Simulation summary

DFT (r2SCAN) run on monoclinic Y3TiN4 (space group No. 6) finished: lowest Γ-point phonon frequency excluding acoustic modes (imaginary reported as negative) = 91.90 cm^-1
vdW-DF-cx run on tetragonal Al6TaCu (space group No. 123), on the lattice of TiTaAl6 finished: average DOS within approximately ±0.2 eV of the Fermi level = 0.509 states/eV per atom
DFT-PBEsol run on hexagonal SnNi (space group No. 194), on the lattice of PtSn finished: calculated energy band gap = 0.00 eV
hybrid DFT (HSE06) run on tetragonal BiLaO2I2 (space group No. 99) finished: calculated energy band gap = 2.33 eV
hybrid DFT (HSE06) run on La2PdCuGe2 (space group P-6m2), +1.6% uniaxial strain along [1-100] finished: V/N = 22.9 Å³/atom
hybrid DFT (HSE06) run on antifluorite Mg2C, -1.5% biaxial strain in the (001) plane (remark: without LO-TO splitting) finished: ω_max(Γ) = 442 cm^-1
DFT-PBEsol run on Rb2HgSiSe4 (space group I-42m) finished: second-order elastic constant C33 = 70.78 GPa, second-order elastic constant C44 = 6.17 GPa, Hill-averaged Poisson ratio = 0.307, longitudinal sound velocity vl (polycrystalline) = 2.618 km/s, isotropic aggregate VS = 1.382 km/s, Debye temperature from elastic wave velocities = 150.5 K
DFT (r2SCAN) run on tetragonal InBa2O3Br (space group No. 129), -2% biaxial strain in the (001) plane finished: static dielectric constant = 15.9
DFT (r2SCAN) run on orthorhombic V2TaC2 (space group No. 71) finished: average DOS within approximately ±0.2 eV of the Fermi level = 0.455 states/eV per atom
WC run on trigonal SnRbP (space group No. 156) finished: electron band mass = 0.13 m_e
PET-OMAD-S (machine-learned potential) run on Ti2GaN (space group R3m) finished: shear modulus (VRH average) = 97.86 GPa, Young's modulus E in the Hill approximation = 240.3 GPa, relative energy vs. the P63/mmc polymorph = 26.49 meV per atom, Hill-averaged Poisson ratio = 0.228, longitudinal sound velocity vl (polycrystalline) = 6.875 km/s, isotropic aggregate VS = 4.081 km/s
DFT (r2SCAN) run on orthorhombic Cd2MgS2Se (space group No. 44), at 3 GPa finished: lowest Γ-point phonon frequency excluding acoustic modes (imaginary reported as negative) = 44.77 cm^-1
r²SCAN+D3(BJ)-ATM run on rhombohedral BiCaO3 (space group No. 146) finished: ε∞ (isotropic average) = 4.716, isotropically averaged refractive index n(λ → ∞) = 2.172, optical birefringence (extraordinary minus ordinary) = 0.009
hybrid DFT (HSE06) run on tetragonal CuAgHf (space group No. 129) finished: V/N = 16.9 Å³/atom
hybrid DFT (HSE06) run on monoclinic AlNb2C (space group No. 8) finished: calculated energy band gap = 0.00 eV; vs expt.: AlNb2C (MAX phase): band gap 0 eV (metallic, no gap)
PET-OMat-S (machine-learned potential) run on monoclinic Bi6La3SbAs2 (space group No. 12), -0.5% biaxial strain in the (010) plane (remark: doubtful: it relaxed to a cell whose proportions differ from the given one's by over 8%; without LO-TO splitting) finished: ω_max(Γ) = 138 cm^-1
DSH run on monoclinic Sn4AsI5 (space group No. 12) finished: calculated minimum direct band gap = 0.687 eV
PET-OMat-S (machine-learned potential) run on W3Nb2MoRu3Ni3 (space group P-1) finished: shear modulus (VRH average) = 95.63 GPa, Young's modulus E in the Hill approximation = 254.1 GPa, maximum phonon frequency at Γ (simulation cell) = 250.5 cm^-1, formation energy referenced to the Pmmm phases of WMoRuNi and WNbRuNi = -0.381 meV per atom, Hill-averaged Poisson ratio = 0.329, longitudinal sound velocity vl (polycrystalline) = 5.460 km/s
PET-MAD-S 1.6 (machine-learned potential) run on tetragonal Zn2AuMg (space group No. 139) finished: lowest Γ-point phonon frequency excluding acoustic modes (imaginary reported as negative) = 102.2 cm^-1
SevenNet-l3i5 (machine-learned potential) run on tetragonal Cd4Ba2P2SbAs (space group No. 107) finished: V/N = 32.3 Å³/atom
r²SCAN+rVV10 run on Ba3SrGa4Si4 (space group P-6m2) finished: average DOS within approximately ±0.4 eV of the Fermi level = 0.401 states/eV per atom
DFT-PBEsol run on BaMg2Cu2 (space group I4/mmm) finished: V/N = 22.7 Å³/atom
DFT (r2SCAN) run on monoclinic Ag2La2Sr2Se5S (space group No. 12) finished: V/N = 27.7 Å³/atom
r²SCAN+rVV10 run on tetragonal ZrKCs2OF5 (space group No. 107) finished: formation energy = -3.43 eV/atom